- cubic BAs, Va<sub>B</sub> defect, N↑ − N↓ equivalent to 2 μB at q = -1 and 1 μB at q = -2: HSE06 hybrid DFT (remark: the spin is unsure; such values missed their lab check) luminescence band width at 0 K for capture of an electron by the defect with charge -1 0.09 eV
- InGaZnO<sub>4</sub> in P2/m, no. 10, Ir<sub>Ga</sub> defect, cation-ordered structure, total magnetic moment 1 μB for q = +1 and 2 μB for q = 0: DD-r²SCAN (remark: a lower electronic state was found; such values missed their lab check) luminescence band width at 0 K for capture of a hole by the defect with charge 0 0.51 eV
- diamond cubic Si, Mg<sub>Si</sub> defect, N↑ − N↓ equivalent to 1 μB at q = -1 and 0 μB at q = -2: HSE06 hybrid DFT (remark: such values missed their lab check) luminescence band width at 0 K for capture of an electron by the defect with charge -1 0.15 eV, luminescence band width at 0 K for capture of a hole by the defect with charge -2 0.14 eV
- m-HfO<sub>2</sub>, Te<sub>O</sub> defect, on O bonded to 3 Hf at 2.08 Å on average, magnetization 1 μB per cell at charge +3 and 0 μB per cell at charge +2, not the lowest-energy form at charge +3: DD-r²SCAN (remark: it has rearranged away from the named sites; one charge is never the lowest (negative U); the host also self-traps holes; such values missed their lab check) luminescence band width at 0 K for capture of a hole by the defect with charge +2 0.49 eV
- alpha-GaN, K<sub>Ga</sub> defect, N↑ − N↓ equivalent to 1 μB at q = +1 and 2 μB at q = 0: r2SCAN meta-GGA (remark: the spin is unsure; may be a broken-symmetry spin state; such values missed their lab check) luminescence band width at 0 K for capture of an electron by the defect with charge +1 0.28 eV
- 4H-SiC, Rh<sub>Si</sub> defect, Si_h site, net magnetic moment 0 μB when the charge is +1 and 1 μB when it is 0: HISS (remark: such values missed their lab check) luminescence band width at 0 K for capture of an electron by the defect with charge +1 0.40 eV, luminescence band width at 0 K for capture of a hole by the defect with charge 0 0.39 eV
- α-quartz SiO2 in P3221, S on O's site next to a vacancy of O, net spin 1 μB at charge +1 and 0 μB at charge 0, in a metastable form at charge 0: HISS (remark: one charge is never the lowest (negative U); such values missed their lab check) luminescence band width at 0 K for capture of an electron by the defect with charge +1 0.69 eV, luminescence band width at 0 K for capture of a hole by the defect with charge 0 0.67 eV
- monoclinic ZrO<sub>2</sub>, F<sub>i</sub> defect, overall spin moment 2 μB when the defect charge is +1, 1 μB when it is 0, metastable arrangement when it is +1: DD-r²SCAN (remark: the same atoms are lower as another defect; such values missed their lab check) luminescence band width at 0 K for capture of an electron by the defect with charge +1 0.58 eV